First-principles data

Formula & Space group & Case & Method & Remark & Result \\
\hline
AlInN₂ & P6̄m2, hexagonal & at p = 4 GPa & SCAN & - & hole mass (harmonic mean over directions) 0.591 m_e \\
Ge₂N₂O & Cmc2₁, orthorhombic & -1% biaxial strain parallel to (010) & AM05 & - & hole mass (harmonic mean over directions) 1.516 m_e \\
GaB₇N₈ & Imm2, orthorhombic & at p = 1.5 GPa & DFT (LDA) & - & hole mass (harmonic mean over directions) 0.800 m_e \\
InTaO4 & Cmmm & - & mBJ & - & hole mass (harmonic mean over directions) 2.250 m_e \\
matlockite PbFCl & - & at p = 2 GPa & DFT (PBEsol) & doubtful & hole mass (harmonic mean over directions) 0.862 m_e \\
Al₂BiScO₆ & R3, rhombohedral & uniaxial strain ε = -1.6% along [11̄00] & DFT (PBE) & doubtful & hole mass (harmonic mean over directions) 1.711 m_e \\
hafnium titanate & P2₁, monoclinic & uniaxial strain ε = +1% along [100] & DFT (PBE) & doubtful & hole mass (harmonic mean over directions) 2.820 m_e \\
In3AlO6 & R3 & - & BLYP & - & hole mass (harmonic mean over directions) 2.598 m_e \\
alpha-LiH₂N & I4̄, tetragonal & - & DFT (LDA) & - & hole mass (harmonic mean over directions) 4.211 m_e \\
SnGeSe₂ & - & 2D slab, ε_biax = +1% in plane & revTPSS & - & hole mass (harmonic mean over directions) 0.165 m_e \\
CdSnSe₂ & - & 2D slab, uniaxial strain εxx = +3%, x ∥ shortest lattice vector & DFT (PBEsol) & - & hole mass (harmonic mean over directions) 0.676 m_e; energy relative to the unstrained cell 3.506 meV/atom; uniaxial stress, positive in tension 0.711 N/m \\
Mo3WS8 & Imm2 & -0.75% uniaxial strain along [001] & DFT (PBE) & - & hole mass (harmonic mean over directions) 0.686 m_e \\
Zr₂ScKO₆ & Pmm2, orthorhombic & at p = 12 GPa & DFT (PBEsol) & doubtful & hole mass (harmonic mean over directions) 2.214 m_e \\
Zn6S5Se & P3m1 & - & PW91 & - & hole mass (harmonic mean over directions) 0.445 m_e \\
CaSrC₂O₆ & Pmc2₁, orthorhombic & +2.25% biaxial strain parallel to (001) & r2SCAN+D4 & doubtful & hole mass (harmonic mean over directions) 3.737 m_e \\
Mg2GeSiN4 & Pc & - & DFT (LDA) & - & hole mass (harmonic mean over directions) 1.610 m_e \\